ZrRu3Ga2 (P-3m1)
functional: DFT-r2SCAN
ε_1 at 633 nm: 9.0
ε″(633 nm): 18

Na3NiMn3S8 (R-3m)
functional: DFT-r2SCAN
J_s: 0.11 T
spin polarisation P(E_F): 10 %

SrPt3Ge2 (P6/mmm)
functional: DFT-r2SCAN
interband ε_2 at 3 eV: 7.9
interband ε_2 at 5 eV: 6.9

HgPdF5 (C2/c)
functional: DFT-r2SCAN
energy separation to the next valence band of the same spin: 0.00 eV